Simulation summary

FeAl [Imma]; r²SCAN; net magnetization 0.00 Bohr magnetons per atom
CaHgSe2 [Pnnm]; r²SCAN; formation energy per atom -1.28 eV atom⁻¹
GdSc22AlTe12S24 [Pmm2], (101) facet; r2SCAN+rVV10; surface formation energy 0.61 J m-2
Cd2SiO4 [Pnma], neutral Cd vacancy, Cd-rich; r²SCAN; E_form 5.51 eV
ThP2O7 [P2_1]; r²SCAN; electron self-trapping energy 1.24 eV; depth of the electron polaron state below the conduction band minimum 2.51 eV; Th-site electron polaron level below the conduction band edge 2.51 eV
MoFe4Sb4 [I4/m]; r²SCAN; net magnetization 0.00 Bohr magnetons per atom
CsKLi2Mn4As4 [P4mm]; r²SCAN; formation energy per atom -0.68 eV atom⁻¹
In2Te [Immm]; GGA-PBEsol; formation energy per atom 0.00 eV atom⁻¹ [expt.: In2Te (phase not stated): formation enthalpy = -19 kcal/mol (298 K)]
KBa7Hf8N16 [R-3m]; r²SCAN; net magnetization 0.00 Bohr magnetons per atom
MgZn2Te3 [I-4m2]; an optimally tuned hybrid with spin-orbit coupling; calculated E_g 2.79 eV
CaTh3CN3 [Pm-3m], (100) facet; RPBE; adsorption energy of atomic hydrogen at the GGA-RPBE level -0.12 eV
Nb10Zn2C7 [Pm]; r²SCAN; formation energy per atom -0.56 eV atom⁻¹
CuHgZnAlTe4 [Pc]; HSE06 with spin-orbit coupling; calculated E_g 1.30 eV
LuCuSe2 [P63mc]; r²SCAN; net magnetization 0.00 Bohr magnetons per atom
Ac2AgS [Cmcm]; r2SCAN+rVV10; bulk modulus K 60 GPa
BiAsTe3 [C2/m]; r2SCAN+U+rVV10; exfoliation energy excluding the vdW contribution 9.2 meV/Å^2
CaMgS2 [R-3m]; HSE; calculated E_g^dir 4.69 eV
PtSeO3 [P21/m]; HSE06+D3; calculated E_g 3.36 eV
rhombohedral LaOF [R-3m]; r²SCAN; shear modulus μ 54 GPa; Young's modulus of elasticity 140 GPa
KCu15Zn8Si8Te16S16 [P1], spin polarisation off; r2SCANh; volume per atom 22.3 Å³ per atom
ThZr2N4 [Pnma], neutral N vacancy, N-rich; r²SCAN; E_form 2.18 eV
HfPt5Al [P4/mmm]; the RPA on the rivals' mixture (on r2SCAN's orbitals); ΔE_RPA relative to the competing phase mixture 43 meV per atom
ThOTe [P4/nmm]; r2SCAN+rVV10; crystal density 9.58 g/cm3; decomposition energy (negative if stable) -97 meV per atom; E_coh 6.84 eV atom⁻¹ [expt.: density = 9.72 g/cm³ (PbFCl type, X-ray density, X-ray diffraction)]
ThCoAlH2 [P6_3/mmc]; r²SCAN; net magnetization 0.16 Bohr magnetons per atom
In9AlSb2As8 [P-4], (120) facet; r2SCAN+rVV10; surface formation energy 0.68 J m-2
Lu2O2(CN2) [P-3m1]; r²SCAN; formation energy per atom -2.36 eV atom⁻¹
MoSe2 [R3m], carriers: electrons; PBEsol, with the gap widened to HSE06's; electronic dielectric constant with a scissor shift to the HSE06 band gap 13.2; static permittivity ε_s (HSE06-corrected band gap) 13.7
Ga3VO7 [R3m]; HSE; calculated E_g^dir 5.02 eV
TbFeSi [P4/nmm], compare: mixture; RPBE (remark: 4f moments left out); largest magnetic moment on any atom in GGA-RPBE 0.00 μB
Li2AgSc3S6 [P31m]; derived from HSE06, and from the study of doping limits (r2SCAN, against HSE06's band edges); doping-limit window width 1.01 eV
Sc4Zr2Cu8Be12Zn3 [C2/m]; r²SCAN; formation energy per atom -0.26 eV atom⁻¹
Zn4Ga3Al5O16 [P2]; HSE; formation energy per atom -2.43 eV atom⁻¹